{"formula": "zinc-blende GaAs", "sg": "F-43m", "case": "-1% biaxial strain in the (001) plane", "xc": "LDA", "hole effective mass mh* harmonically averaged over directions [m0]": 0.080, "strain energy [meV per atom]": 1.874, "mean in-plane stress (negative in compression) [GPa]": -1.283, "experimental value": "unstrained GaAs (F-43m): hole mass 0.47 m_e (averaged mass)"}
{"formula": "Hf1 O8 Si2 Sn1", "sg": "Imm2, orthorhombic", "case": "+0.8% isotropic strain within the (001) plane", "xc": "r2SCAN", "hole effective mass mh* harmonically averaged over directions [m0]": 1.653, "strain energy [meV per atom]": 1.282, "mean in-plane stress (negative in compression) [GPa]": 2.941}
{"formula": "Al2B3N5", "sg": "C2", "case": "-1.5% biaxial strain in the (001) plane", "xc": "PBEsol", "hole effective mass mh* harmonically averaged over directions [m0]": 0.649, "strain energy [meV per atom]": 6.789, "mean in-plane stress (negative in compression) [GPa]": -9.351}
{"formula": "ordered AlSe0.5S0.5", "sg": "R3m, rhombohedral", "case": "external pressure of 4.5 GPa", "xc": "PBE", "hole effective mass mh* harmonically averaged over directions [m0]": 0.405}